trigonal Li1 Lu1 Te2 (P-3m1) by GGA-PBEsol → lowest zone-center optical phonon frequency (negative if imaginary) 97.03 cm-1
tetragonal F8 Fe2 Mn1(101) surface (I-42m), 8.7 Å thick layer by r2SCAN meta-GGA (remark: not the ground state) → valence band maximum below the vacuum level 7.60 eV
Ca3Pd2Au7 (C2/m), (100) surface, 4.5 Å film by HSE06 hybrid DFT (remark: doubtful) → average DOS within approximately ±0.2 eV of the Fermi level 0.352 states/eV per atom
rhombohedral Al2 B1 In1 P4 (R3m) by r2SCAN meta-GGA → lattice constant a 3.788 Å, c-axis length 37.86 Å